Simulation summary

- In3GaN3As (space group P3m1, trigonal), strained +4.5% in shear between [0001] and [11-20]: GGA-PBEsol mean NN distance 2.187 Å, distance from indium to the closest atom in its first coordination shell 2.137 Å, distance from In to its farthest first-shell neighbor 2.204 Å
- orthorhombic NiGe (space group Pnma), +1.6% uniaxial strain along [100], other dimensions held: GGA-PBEsol mean NN distance 2.336 Å, distance from germanium to the closest atom in its first coordination shell 2.336 Å, distance from Ge to its farthest first-shell neighbor 2.496 Å
- Bi2Al2As3I3, sheet, on the lattice of Bi2Al2As3Br3: rVV10 mean NN distance 2.627 Å, distance between the outermost atomic planes 8.718 Å, average distance from the I site to its first coordination shell 2.628 Å
- InGaAlP3 (space group P3m1), +2% biaxial strain in the (10-10) plane, other dimensions held: GGA-PBEsol mean NN distance 2.416 Å, distance from indium to the closest atom in its first coordination shell 2.505 Å, distance from In to its farthest first-shell neighbor 2.587 Å
- CdZnS2 (space group P3m1), +1.5% uniaxial strain along [1-100], other dimensions held: GGA-PBE mean NN distance 2.421 Å, distance from sulfur to the closest atom in its first coordination shell 2.359 Å, distance from S to its farthest first-shell neighbor 2.568 Å
- sodium lanthanum titanate (NaLaTi2O6) (space group I-42m, tetragonal), strained +3% in shear between [110] and [001]: GGA-PBEsol mean NN distance 2.029 Å, distance from oxygen to the closest atom in its first coordination shell 1.901 Å, distance from O to its farthest first-shell neighbor 1.993 Å
- Nb2TiVO8 (space group C2/m, monoclinic), strained +3% in shear between [010] and [001]: GGA-PBE mean NN distance 2.000 Å, distance from niobium to the closest atom in its first coordination shell 2.003 Å, distance from Nb to its farthest first-shell neighbor 2.032 Å
- ordered Ta0.625Nb0.375C (space group R3m, rhombohedral), uniaxial strain ∥ [0001]: +1.5%, transverse dimensions constant: GGA-PBE mean NN distance 2.246 Å, distance from tantalum to the closest atom in its first coordination shell 2.236 Å, distance from Ta to its farthest first-shell neighbor 2.257 Å